First-principles data

Mg5ZnN4 [Pmmn], interstitial H | r²SCAN, against HSE06's band edges | formation energy of interstitial H⁺ at the valence-band top: -1.00 eV
orthorhombic Co5 Fe1 [Cmmm] | DFT-r2SCAN | density: 8.83 g/cm³ | energy above competing phases: 63 meV/atom | cohesive energy: 4.73 eV/atom | states at Fermi level: 0.57 per eV per atom
tetragonal Ag1 In1 Se4 Si1 [I$\bar{4}$] | r²SCAN+rVV10 | shear modulus: 19 GPa | Young's modulus: 49 GPa
monoclinic Ni2 O7 V2 [C2/m] | r²SCAN+U | bulk modulus: 134 GPa
monoclinic Al1 O24 Pb7 Ti8 [Cm] | B3LYP | calculated band gap: 1.61 eV
orthorhombic C1 Gd2 O5 [Cmcm], (100) surface plane | DFT-r2SCAN | surface energy: 0.74 J/m2
monoclinic Ca23 Ge1 Hf4 O32 [Cm], (110) surface plane | DFT-r2SCAN | surface energy: 0.77 J/m2
tetragonal Ag1 Cu1 Si1 Te4 Zn1 [I$\bar{4}$] | HSE06+D3 | net moment: 0.00 μB/atom
hexagonal Ce1 Pd1 Sb1 [P6$_3$/mmc], (10$\bar{1}$2) surface plane | DFT-r2SCAN | work function: 3.29 eV
tetragonal Ba1 O6 Sn1 Sr1 Zr1 [P4/nmm] | DFT-HSE06 | calculated least direct gap: 4.23 eV | calculated band gap with spin-orbit coupling: 4.24 eV
tetragonal Sn1 Ta8 [I4/mmm] | DFT-r2SCAN | density: 15.68 g/cm³ | energy above competing phases: 60 meV/atom | cohesive energy: 7.45 eV/atom | states at Fermi level: 0.96 per eV per atom
tetragonal Ag1 Cd1 Cu1 Sn1 Te4 [I$\bar{4}$] | r²SCAN+rVV10 | net moment: 0.00 μB/atom